- amorphous SiO2/predominantly crystalline HfO2 with an oxide layer of 75% tin and 25% carbon: r2SCAN (remark: a learned potential made the glass; the threshold shift missed its lab check) threshold shift -0.004 V
- amorphous SiO2/predominantly crystalline HfO2 with an oxide layer of 75% molybdenum and 25% titanium: r2SCAN (remark: a learned potential made the glass; the threshold shift missed its lab check) threshold shift -0.393 V, energy per cation from its crystalline oxide -0.016 eV